Computed values

C10H4N4S4 (space group P21/c, #14), under an applied pressure of 4 GPa by HSE06+D3 -> average electron effective mass 2.94 m_0
ordered Rb0.5K0.5CuF3 (space group I422, #97), under an applied pressure of 4 GPa by DFT (PBEsol) -> D(E) averaged from about 0.2 eV below to about 0.2 eV above EF 0.329 states/eV per atom, spin polarization near EF -1.32 %, maximum site-projected spin moment 0.102 μ_B
Pb2CdBr6 (space group P-31m, #162) by HSEsol -> computed band gap Eg 3.55 eV
Y2WMoSi2C (space group Cm), +2% uniaxial strain along [001] by SCAN -> D(E) averaged from about 0.2 eV below to about 0.2 eV above EF 0.241 states/eV per atom
Nb2Ti3Mo4 (space group P-3m1, #164) by MACE-MPA-0 (machine-learned potential) -> single-crystal elastic constant C44 70.64 GPa, νH 0.363, vL (polycrystal) 5.646 km/s, speed of sound (shear waves, polycrystal) 2.621 km/s, Debye characteristic temperature from elastic data 345.2 K
MnRhNiAl (space group Pmmm, #47) by DFT (LDA) -> heat of formation -0.40 eV atom⁻¹
Li4Sr4Bi3Sb (space group I4mm, #107) by hybrid DFT (HSE06) -> cell parameter a 6.795 angstrom, cell parameter along the c axis 15.00 angstrom, density 5.403 g/cm³, mean distance to the closest neighbouring atom 3.069 angstrom, min. Sb–1NN distance 2.892 angstrom, d_max from Sb to its first coordination shell 2.892 angstrom
Ta9Nb2 (space group C2/m, #12) by PET-OMAD-S (machine-learned potential) (remark: without LO-TO splitting) -> highest phonon wavenumber at q = 0 (without LO–TO splitting) 174 1/cm